Formula  Case  Functional  Remark  q_stable (EF = E_VBM of bixbyite In2O3) [e]  Energetically favoured charge state with the Fermi level at the CB edge of bixbyite-phase In2O3 [e]
C_O near the a-Al2O3/bixbyite In2O3(001) interface  2.5 Å into the bixbyite In2O3 from interface 1  TASK  one site in one model; shallow levels aren't counted; the defect moves or rebonds away from this site; includes a wider rearrangement of the stack  6  2